Calculated properties

| Compound | Space group | System | Theory | Result |
|---|---|---|---|---|
| PdAu | #166 | -1.5% (112̄0) biaxial strain | r2SCAN | lattice constant a 2.837 Å; lattice parameter c 13.60 Å; ρ_calc 15.68 g/cm3; mean nearest-neighbor separation 2.788 Å; shortest Au–neighbor distance in the first coordination shell 2.788 Å; d_max from Au to its first coordination shell 2.911 Å |
| Ti₅Pt₄NiGe₅ | #160 | at 3 GPa | r2SCAN | lattice constant a 4.140 Å; lattice parameter c 50.76 Å; ρ_calc 9.531 g/cm3; mean nearest-neighbor separation 2.509 Å; shortest Ni–neighbor distance in the first coordination shell 2.391 Å; d_max from Ni to its first coordination shell 2.504 Å |
| Ta2Nb2MoP5 | P-6m2 | -2.25% uniaxial strain along [11-20] | r2SCAN | lattice constant a 3.302 Å; lattice parameter c 33.09 Å; ρ_calc 8.610 g/cm3; mean nearest-neighbor separation 2.503 Å; shortest Ta–neighbor distance in the first coordination shell 2.518 Å; d_max from Ta to its first coordination shell 2.535 Å |
| ordered Sc₀.₂₅In₀.₅Al₀.₂₅N | #139 | - | r2SCAN | lattice constant a 4.531 Å; lattice parameter c 8.903 Å; ρ_calc 6.498 g/cm3; mean nearest-neighbor separation 2.164 Å |